WC run on Ca6GeO8 in Fm-3m (remark: doubtful: it includes the strain energy of another functional's geometry) finished: E_form = -2.80 eV atom⁻¹
r²SCAN run on Rh3Pd3Zn3InGa2 in Cmm2 finished: E_form = -0.58 eV atom⁻¹
MS-PBEl run on Mg4S2SeTe in Amm2 finished: E_form = -1.26 eV atom⁻¹
r²SCAN run on Pb2SeTe in C2/m finished: E_form = -0.58 eV atom⁻¹
PET-OMAD-S (machine-learned potential) run on YPd5Sn in P4/mmm finished: E_form = -0.69 eV atom⁻¹
AM05 run on Bi3Al3Cd2ZnTe3 in Cm (remark: doubtful: it includes the strain energy of another functional's geometry) finished: E_form = -0.09 eV atom⁻¹
PBEsol run on In2SSe2 in Cc finished: E_form = -0.50 eV atom⁻¹
r²SCAN run on Mo2HfSiC4 in P3m1 finished: E_form = 0.09 eV atom⁻¹
MACE-MPA-0 (machine-learned potential) run on Al2Au2SSe3 in C2 finished: E_form = -0.52 eV atom⁻¹
r2SCAN+D3(BJ)-ATM run on Ag2Ba2SeTeF2 in P4mm finished: E_form = -2.25 eV atom⁻¹
r2SCAN+rVV10 run on MgNiCoMn in F-43m finished: E_form = -0.05 eV atom⁻¹
AM05 run on Zn6Mg2S5Se3 in P3m1 (remark: doubtful: it includes the strain energy of another functional's geometry) finished: E_form = -0.84 eV atom⁻¹